Formula & Symmetry & System & Method & Remark & Result \\
\hline
the aqueous reaction HF + SiF3(Si(GeH3)2(SiH3)) → SiF4 + SiH(GeH3)2(SiH3) & - & undissociated molecules at 1 mol/L in pure water, no explicit solvent & DLPNO-CCSD(T)/CBS//B3LYP-D4 plus ωB97M-V/SMD solvation & checked against only a few measurements; the continuum hydrates HF too weakly & free energy of reaction ΔG$_{r}$ (T = 25 °C) -119.9 kJ mol⁻¹ \\
amorphous oxide of In and Ga in the atomic ratio 1:5 & - & O atom (bonded to 1 In and 2 Ga; 3.20 Å from the defect) at interstitial H (charge -1; as a hydroxyl; nearest metals Ga at 2.4 Å, In at 2.6 Å, Ga at 2.7 Å, Ga at 2.9 Å and Ga at 2.9 Å) & r2SCAN meta-GGA & not checked against measurements; a learned potential made the glass; metals trap two of the electrons, and in HSE06 such forms are almost never as stable as charge +1; without the cell's charged background, about 0.2 eV higher per unit of positive charge; with the core hole its sign may differ & ΔE$_{B}$(O 1s, initial state) with respect to the pristine-film O average 0.09 eV; ΔE$_{B}$(O 1s, initial state) with respect to the same site in the defect-free cell 0.10 eV \\
β-Si3N4(0001) with 6.0 NH2 and 6.0 NH per nm² & - & reaction Ga-N-H* + SiH2I2 → Ga-N-SiH2I* + HI (next cycle's ligand exchange; following N-H* + GaMe3 → N-GaMe2* + CH4 and then N-GaMe2* + NH3 → N-GaMe(NH2)* + CH4 and then N-GaMe(NH2)* + NH3 → N-Ga(NH2)2* + CH4; the grafted Ga is bonded to one N and one NH2 of the surface), 1.50 nm² cell & r²SCAN+rVV10 & not checked against measurements & binding energy of the reactant to the surface (negative if bound) -1.67 eV; reaction energy with reactants and products at infinite separation -0.17 eV; final-state energy with the by-product desorbed, referenced to the isolated reactants (best site found) -0.35 eV; reaction energy ΔE from non-interacting reactants to adsorbed products, desorption not included -1.65 eV; ΔE for desorption of the volatile product 1.48 eV \\
reaction Hf(N(CH3)2)2* + H* → Hf(N(CH3)2)* + HN(CH3)2* on Hf/N-terminated HfN(100) & - & - & optB88-vdW//rev-vdW-DF2 & the same calculation in rev-vdW-DF2 missed its lab check; the saddle is only one stage's, and another may be higher; a much lower path may exist; DFT didn't follow the whole path & reaction barrier referenced to the separately adsorbed reactants 2.64 eV \\
MeOH adsorbed on bare rutile GeO2(110) & - & associative (non-dissociative) adsorption at 0.93 nm⁻² & rev-vdW-DF2//r²SCAN+rVV10 & depends on the slab's thickness & adsorption energy, negative when adsorption is favourable -1.52 eV \\
α-cristobalite SiO$_{2}$(101) with a single-silanol density of 4.9 nm⁻² & - & reaction O-SiH2(NEt2)* + H2 → O-SiH3* + HNEt2 (co-reactant's ligand exchange; following O-H* + SiH2(NEt2)2 → O-SiH2(NEt2)* + HNEt2; the grafted Si is bonded to one O of the surface), in-plane supercell area of 1.63 nm² & r²SCAN+rVV10 & charges from the smooth valence density & Bader charge on the reacting Si atom in the transition state 2.85 e; Bader charge on the reacting N atom in the transition state -1.44 e \\
CH$_{3}$OH* dissociation to CH$_{3}$O* + H* on I/Mo(110) with 6.2 I atoms/nm² & - & in-plane cell area 1.12 nm² & harmonic transition-state theory on RPBE//rev-vdW-DF2 & any barrier to entering the layer is left out & log10 of the reactive uptake coefficient at 300 °C, excluding site blocking by the layer -10.1 \\
orthorhombic Sb$_{2}$Se$_{3}$ & Pnma & Mo interstitial defect & r²SCAN+rVV10 with HSE06 band edges & a lower state may be missing; less sure for a partly filled d or f shell; a charge may not be stable; an unsure finite-size correction & (5+/6+) charge transition level above the VBM 0.24 eV; (5+/6+) charge transition level below the CBM 1.17 eV \\
In-Ga-Zn oxide (amorphous, 2:1:3 metal atomic ratio) & - & O atom (bonded to 2 In and 2 Zn; 2.72 Å from the defect) at an O vacancy (charge +2; the missing O was bonded to 2 In and 2 Zn; nearest metals Zn at 2.1 Å, In at 2.3 Å, In at 2.3 Å, Zn at 2.4 Å and Zn at 3.5 Å) & HSE06 on r²SCAN geometries & such values missed their lab check; a learned potential made the glass & ¹⁷O QCC (C_Q) 2.52 MHz \\
solid Ag2(thd)2(PEt3)2 & - & molecular crystal, space group P-1, 2 formula units per primitive cell & r²SCAN+rVV10//rev-vdW-DF2 & the same calculation in rev-vdW-DF2 missed its lab check on differences between like compounds; melting and decomposition are ignored; a very soft mode may overstate the entropy and pressure & log₁₀(P$_{sat}$/Pa) at 25 °C -7.6; log₁₀(P$_{sat}$/Pa) at 125 °C -0.9; log₁₀(P$_{sat}$/Pa) at 175 °C 1.3; log₁₀(P$_{sat}$/Pa) at 225 °C 3.0; sublimation temperature T$_{sub}$ at a vapour pressure of 1 mmHg 471 K \\
amorphous oxide of Ga and Zn in the atomic ratio 5:1 & - & Ga atom (bonded to 4 O; 3.82 Å from the defect) at interstitial H (charge -1; as H on metal; nearest metals Ga at 1.6 Å, Ga at 2.7 Å, Ga at 3.2 Å, Ga at 3.2 Å and Zn at 3.4 Å) & r2SCAN meta-GGA & not checked against measurements; a learned potential made the glass; usually not the lowest form at this charge; includes a lasting rearrangement of the glass; without the cell's charged background, about 0.2 eV higher per unit of positive charge; with the core hole its sign may differ & ΔE$_{B}$(Ga 1s, initial state) with respect to the pristine-film Ga average -0.05 eV; ΔE$_{B}$(Ga 1s, initial state) with respect to the same site in the defect-free cell -0.10 eV \\
monoclinic HfO$_{2}$($\bar{1}$11) hydroxylated to 2.3 bridged and 2.3 terminal OH groups/nm² & - & surface Hf atom (bonded to 6 O, and to Si of the adsorbate; 1.5 Å below the adsorbate-free surface's top heavy atom) beside intact adsorbed SiH2, θ = 0.76 nm⁻² & PBEsol ΔSCF on r²SCAN+rVV10 geometries & its lab check passed, but had no case like this; its calibration, in a metal, may not carry over; less sure for a transition metal in a compound & Hf 4f7/2 core ionization energy (relative to the vacuum level of the surface with no adsorbate, calibrated using one experimental peak) 20.64 eV \\
pristine NiSi(010) in the Pnma setting with b as the smallest lattice parameter & - & C atom (bonded to O and Ni) of intact adsorbed Ni(CO)4, θ = 0.89 nm⁻² & RPBE ΔSCF on r²SCAN+rVV10 geometries & its lab check passed, but had no case like this; the thin slab distorts; the surface is metastable, as it has a lower form; partly dissociated, with a bond stretched by over 18%; at best metastable, as a reacted form is lower & E$_{B}$(C 1s) (E$_{F}$ = 0, calibrated to one experimental line) 286.19 eV \\
clean nickel (111) surface & - & ordered monolayer of the phosphonic acid C18H39O3P (R-PO(OH)2 → RPO3H* + ½ H2, R = octadecyl), coverage 4.81 molecules nm⁻², 1 per surface cell & optB88-vdW on rev-vdW-DF2 geometries & not checked against measurements; uncertain by about 0.2 μB & change in spin moment of the ferromagnetic slab upon adsorption 0.2 μB per molecule \\
elementary step SiF$_{4}$* → SiF$_{3}$* + F* on the F-precovered (14.8 per nm²) Si-terminated Mo$_{3}$Si(110) surface & - & in-plane cell area 1.35 nm² & harmonic transition-state theory on rev-vdW-DF2 & this method missed its lab check on clean surfaces' barriers; the layer has a lower arrangement that the search missed; the barrier may be too high, as the path starts above the reactants' lowest state; the surface itself rearranges; counts from the reactant's rearranged layer; the top may be too high, as its layer is in a higher form than the reactant's; may include a further rebuilding of the surface & log10 of the reactive uptake coefficient at 300 °C, excluding site blocking by the layer -25.0 \\
the reactant complex of the gas-phase ligand exchange Mo(CH2CHCH2)Cp(CO)2 + AlI3 → MoCpI(CO)2 + Al(CH2CHCH2)I2 & - & singlet & PW6B95-D3(BJ)//ωB97X-D3(BJ) & not checked against measurements & H$_{rel}$ (298 K, separated reactants as zero) -88.6 kJ mol⁻¹ \\